DFT results

compound; system; method; result
exchange reaction Ti(C2H5)2F2(g) + Zn(C2H5)2(g) → Ti(C2H5)3F(g) + Zn(C2H5)F(g); -; ωB97X-D3(BJ); "Ti-C distance (new bond in the first product) 2.06 Å; Ti-C Mayer bond order (new bond in the first product) 1.04; Hirshfeld charge on the Ti in the first product 0.56 e; Zn-F distance (new bond in the second product) 1.76 Å; Zn-F Mayer bond order (new bond in the second product) 0.79; Hirshfeld charge on the Zn in the second product 0.56 e"
transition state of the gas-phase protolysis TiH(CH3)Cp2 + H2 → TiH2Cp2 + CH4; S = 0 pathway; ωB97X-D3(BJ); "Ti-C distance (breaking bond) 2.38 Å; Ti-C Mayer bond order (breaking bond) 0.74; H-H distance (breaking bond) 0.98 Å; H-H Mayer bond order (breaking bond) 0.42; Ti-H distance (forming bond) 1.76 Å; Ti-H Mayer bond order (forming bond) 0.45"
transition state of the gas-phase ligand exchange Ti(CH3)2Cp2 + Zn(C2H5)2 → Ti(C2H5)(CH3)Cp2 + Zn(C2H5)(CH3); S = 0 pathway; ωB97X-D3(BJ); "Ti-C distance (breaking bond) 2.70 Å; Ti-C Mayer bond order (breaking bond) 0.47; Zn-C distance (breaking bond) 2.09 Å; Zn-C Mayer bond order (breaking bond) 0.53; Ti-C distance (forming bond) 2.62 Å; Ti-C Mayer bond order (forming bond) 0.49"